First-principles data

rutile (TiO₂), platinum substitutional on titanium, at the defect's most favorable μ limit / r2SCAN with HSE06 band edges / defect formation energy at the valence band maximum (q = +2): -1.09 eV / defect formation energy at the valence band maximum (q = +1): -0.41 eV / defect formation energy at the valence band maximum (q = 0): 0.42 eV
WO₃ (P-42₁m, tetragonal), vacant oxygen site, lattice site 4e (0.24, 0.74, 0.51), growth environment where the defect forms most readily / r2SCAN with HSE06 band edges (remark: further charges may be stable; The perfect crystal gains by a distortion that a defect or a carrier set off in another calculation, so it is probably unstable at 0 K, and these numbers are for the undistorted form) / defect formation energy at the valence band maximum (q = +1): -1.20 eV / defect formation energy at the valence band maximum (q = 0): 1.27 eV